## monoclinic Sn2Pb7Si (No. 8), at 2 gigapascals
r²SCAN results
volume: 36.0 Å^3/atom

## hexagonal TiNi3SiGe (No. 187), at 6 gigapascals
vdW-DF2 results
volume: 13.2 Å^3/atom

## monoclinic Sn3SSeTe (No. 8)
WC results
remark: doubtful
volume: 27.5 Å^3/atom

## InGa3Te4 (R3m)
rev-vdW-DF2 results
volume: 32.1 Å^3/atom

## orthorhombic Te3MoO12 (No. 47)
GGA-PBEsol results
volume: 13.7 Å^3/atom

## tetragonal Cs2HfBr5I (No. 107), ε_biax = +1% in the (110) plane
GGA-PBEsol results
volume: 36.8 Å^3/atom

## orthorhombic NbRuIrCu (No. 47), ε_biax = +1.2% in the (001) plane
PET-OMAD-S (machine-learned potential) results
volume: 14.1 Å^3/atom

## orthorhombic HfNiSi2 (No. 31)
HSE results
volume: 14.0 Å^3/atom